With rev-vdW-DF2, we obtain for cyclo[CH2CH2CH2CH2CH2]* → cyclo[CH2CH2CH2CH2CH]* + H* on the Al/Cu-terminated η2-CuAl(001) surface (axes b < c < a) (remark: this method missed its lab check) an activation energy from the adsorbed reactant of 1.25 eV and a TS energy vs. gas-phase reactant of 0.84 eV.
With r2SCAN+rVV10//rev-vdW-DF2, we obtain for the reaction Al(CH3)2Cl* → Al(CH3)Cl* + CH3* on Al/Sc-terminated Al3Sc(111) precovered with 2.5 (MeCp) per nm² (surface cell area 2.03 nm²) (remark: the same calculation in rev-vdW-DF2 missed its lab check on clean surfaces' barriers; the surface itself rearranges; the layer rearranges into a higher form than its reference, and a lower one may exist; may include a further rebuilding of the surface) an activation energy from the adsorbed reactant of 0.60 eV.
With rev-vdW-DF2, we obtain for H2O* dissociation into OH* + H* on the Mo(110) surface at an acac coverage of 2.3 nm⁻² (1.75 nm² cell, acac: acetylacetonate) (remark: this method missed its lab check on clean surfaces' barriers; the layer has a lower arrangement that the search missed; the barrier may be too high, as the path starts above the reactants' lowest state) an activation energy from the adsorbed reactant of 0.68 eV.
With r2SCAN+rVV10//rev-vdW-DF2, we obtain for the reaction Ir(C2H4)2(acac)* → Ir(C2H4)(acac)* + C2H4* on Ir(211) precovered with 1.6 acac per nm² (1.82 nm² cell, acac: acetylacetonate) (remark: the same calculation in rev-vdW-DF2 missed its lab check on clean surfaces' barriers; the layer has a lower arrangement that the search missed; the barrier may be too high, as the path starts above the reactants' lowest state; the layer rearranges into a higher form than its reference, and a lower one may exist; the search may have missed a lower arrangement of the layer; DFT didn't follow the whole path) an activation energy from the adsorbed reactant of 0.70 eV and a TS energy vs. gas-phase reactant of -2.04 eV.
Calculations on *AlF2 → *AlF + *F on NiAl(100) (Al-terminated) with r2SCAN+rVV10//rev-vdW-DF2 (remark: the same calculation in rev-vdW-DF2 missed its lab check) yield an activation energy from the adsorbed reactant of 0.56 eV.
With RPBE//rev-vdW-DF2, we obtain for the elementary step Rh(acac)(CO)2* → Rh(CH3C(O)CHC(CH2)O)(CO)2* + H* on CO-precovered Rh(211) (7.3 CO/nm²) (1.78 nm² cell, acac: acetylacetonate) (remark: the barrier may be too high, as the path starts above the reactants' lowest state; the reactant is unbound in this method, so this means little) an activation energy from the adsorbed reactant of 0.87 eV.
Calculations on the reaction Ti(NH3)CpCl* → Ti(HCl)(NH2)(Cp)* on N/Ti-terminated TiN(100) with RPBE//rev-vdW-DF2 (remark: the path's real top is probably higher; probably too high; only an estimate, as no saddle converged; the top lies below the separated reactants or products) yield an activation energy from the adsorbed reactant of 1.90 eV.
Calculations on the reaction NiCp(NO)* → Ni(NO)* + (Cp)* on Si-terminated NiSi2(111) precovered with 7.8 H per nm² (surface cell area 1.15 nm²) with rev-vdW-DF2 (remark: this method missed its lab check on clean surfaces' barriers; the layer rearranges into a higher form than its reference, and a lower one may exist; the path may rise further; only an estimate, as no saddle converged) yield an activation energy from the adsorbed reactant of 1.31 eV and a TS energy vs. gas-phase reactant of 0.77 eV.
With optB88-vdW//rev-vdW-DF2, we obtain for the reaction Ti(N(CH3)2)3(Cp)* → Ti(CH3NCH2)(N(CH3)2)2(Cp)* + H* on Si-terminated C54-TiSi2(111) precovered with 17.6 Ti per nm² (surface cell area 1.82 nm²) (remark: the same calculation in rev-vdW-DF2 missed its lab check on clean surfaces' barriers; the program warned about an electronic state; an adsorbed state may be short-lived) an activation energy from the adsorbed reactant of 0.39 eV.
Calculations on the reaction Si2H6* → SiH3SiH2* + H* on Si-terminated tetragonal MoSi2(112) precovered with 1.8 C6H6 per nm² (1.65 nm² cell) with rev-vdW-DF2 (remark: this method missed its lab check on clean surfaces' barriers; DFT didn't follow the whole path) yield an activation energy from the adsorbed reactant of 0.37 eV and a TS energy vs. gas-phase reactant of -0.15 eV.
With r2SCAN+rVV10//rev-vdW-DF2, we obtain for cyclo[C(CH2)CCHCHCH]* + * → cyclo[C(CH)CCHCHCH]* + H* on Si-terminated ZrSi2(021), Miller indices referred to axes with c < a < b (remark: the same calculation in rev-vdW-DF2 missed its lab check; the barrier may be far too high, as the path may not begin at the reactant's lowest pose) an activation energy from the adsorbed reactant of 1.12 eV.
With optB88-vdW//rev-vdW-DF2, we obtain for the reaction SiH2I2* → SiH2I* + I* on Si-terminated NbSi2(10-12) precovered with 13.7 Si per nm² (1.53 nm² cell) (remark: the same calculation in rev-vdW-DF2 missed its lab check on clean surfaces' barriers; the layer has a lower arrangement that the search missed) an activation energy from the adsorbed reactant of 0.25 eV and a TS energy vs. gas-phase reactant of -0.52 eV.
With rev-vdW-DF2, we obtain for the reaction C2H6* → C2H5* + H* on W(110) (remark: this method missed its lab check) an activation energy from the adsorbed reactant of 0.62 eV and a TS energy vs. gas-phase reactant of 0.37 eV.
Calculations on N2O* → N2* + O* on Ru(0001) already carrying 2.0 × 10¹⁴ CH2CHCHCH2/cm² (surface cell area 1.02 nm²) with RPBE//rev-vdW-DF2 yield an activation energy from the adsorbed reactant of 0.17 eV, a transition-state energy relative to the separately adsorbed products of 3.04 eV and a TS energy vs. gas-phase reactant of -0.19 eV.
Calculations on the reaction Al(N(CH3)2)Cl2* → Al(N(CH3)2)Cl* + Cl* on Al/Cu-terminated θ-CuAl2(101) with r2SCAN+rVV10//rev-vdW-DF2 (remark: the same calculation in rev-vdW-DF2 missed its lab check) yield an activation energy from the adsorbed reactant of 0.38 eV and a TS energy vs. gas-phase reactant of -2.03 eV.
With optB88-vdW//rev-vdW-DF2, we obtain for the dissociation of cyclo[C(CH3)CH(SiI2)CHCHCH]* into cyclo[C(CH3)CH(SiI)CHCHCH]* and I* on Sc/Si-terminated ScSi(010) (c < a < b setting) (remark: the same calculation in rev-vdW-DF2 missed its lab check) an activation energy from the adsorbed reactant of 0.13 eV.
Calculations on the reaction Al(dmap)Cl* → AlCl* + dmap* on Al-terminated Ni2Al3(10-11) (dmap: 1-dimethylamino-2-propoxide) with RPBE//rev-vdW-DF2 (remark: DFT didn't follow the whole path) yield an activation energy from the adsorbed reactant of 1.29 eV.
Calculations on the reaction Ti(N(CH3)2)2Cl2* → Ti(N(CH3)2)Cl2* + N(CH3)2* on Al-terminated γ-TiAl(110) precovered with 3.7 N(CH3)2 per nm² (surface cell area 1.37 nm²) with optB88-vdW//rev-vdW-DF2 (remark: the same calculation in rev-vdW-DF2 missed its lab check on clean surfaces' barriers; the layer rearranges into a higher form than its reference, and a lower one may exist) yield an activation energy from the adsorbed reactant of 2.59 eV and a TS energy vs. gas-phase reactant of 1.75 eV.
Calculations on decomposition of adsorbed Hf(HI)NI to adsorbed HfNI and adsorbed HI on Hf/N-terminated HfN(100) with RPBE//rev-vdW-DF2 (remark: a lower path, on which other bonds change too, may exist; freeing the products takes more than this barrier; the saddle is mainly another motion than the bond's breaking; a reactant or product has no intact minimum) yield an activation energy from the adsorbed reactant of 0.28 eV.
With rev-vdW-DF2, we obtain for the surface reaction Si3H8(ads) → SiH3SiHSiH3(ads) + H(ads) on Ni/Si-terminated NiSi(111) initially covered with CH2CHCH2 at 1.7 per nm² (surface cell area 1.16 nm²) (remark: this method missed its lab check on clean surfaces' barriers; getting through the layer probably has a higher barrier) an activation energy from the adsorbed reactant of 0.10 eV, a transition-state energy relative to the separately adsorbed products of 1.40 eV and a TS energy vs. gas-phase reactant of -0.53 eV.
Calculations on the reaction Co(tmeda)Cl2* → CoCl2* + tmeda* on Co/Si-terminated CoSi2(110) (tmeda: tetramethylethylenediamine) with rev-vdW-DF2 (remark: this method missed its lab check; the path may rise further; only an estimate, as no saddle converged) yield an activation energy from the adsorbed reactant of 0.72 eV and a TS energy vs. gas-phase reactant of -1.73 eV.
Calculations on the reaction Rh(CH2CHCH2)(CO)2* → Rh(CO)2* + CH2CHCH2* on Si-terminated MnP-type RhSi(011) (axes b < a < c) precovered with 3.8 N(CH3)2 per nm² (surface cell area 1.58 nm²) with r2SCAN+rVV10//rev-vdW-DF2 (remark: the same calculation in rev-vdW-DF2 missed its lab check on clean surfaces' barriers; the saddle is mainly another motion than the bond's breaking) yield an activation energy from the adsorbed reactant of 0.80 eV, a TS energy vs. gas-phase reactant of -1.81 eV and an ETS(covered) − ETS(clean), both relative to the gas phase of 1.18 eV.
Calculations on the reaction Hf(N(CH3)2)2(Cp)* → Hf(N(CH3)2)(Cp)* + N(CH3)2* on Si-terminated HfSi(210) (axes b < c < a) with r2SCAN+rVV10//rev-vdW-DF2 (remark: the same calculation in rev-vdW-DF2 missed its lab check) yield an activation energy from the adsorbed reactant of 1.22 eV.
With RPBE//rev-vdW-DF2, we obtain for bond scission in Ta(CH3OH)(CH3O)(NH2)* to give Ta(CH3O)(NH2)* and CH3OH* on the N-terminated ε-TaN(10-11) slab an activation energy from the adsorbed reactant of 0.27 eV.
With rev-vdW-DF2, we obtain for the reaction SiH3CH3* → CH3* + SiH3* on Si-terminated TaSi2(10-12) precovered with 7.9 CH3 per nm² (surface cell area 1.53 nm²) (remark: this method missed its lab check on clean surfaces' barriers; the surface itself rearranges; the layer rearranges into a lower form than its reference; an adsorbed state may be short-lived; the layer has a lower arrangement that the search missed; the barrier may be too high, as the path starts above the reactants' lowest state; counts from the reactant's rearranged layer; the top may be too high, as its layer is in a higher form than the reactant's; further bonds break past the saddle) an activation energy from the adsorbed reactant of 2.16 eV.
With RPBE//rev-vdW-DF2, we obtain for the reaction IrCl(CO)3* → Ir(CO)3* + Cl* on Si-terminated IrSi(011) (axes b < a < c) precovered with 7.6 Cl per nm² (1.57 nm² cell) (remark: a bond is so stretched that an adsorbate may be little more than its pieces; the layer rearranges into a higher form than its reference, and a lower one may exist; an adsorbed state may be short-lived; it may split as it lands; the barrier may be far too high, as the path may not begin at the reactant's lowest pose; the reactant is unbound in this method, so this means little) an activation energy from the adsorbed reactant of 0.99 eV.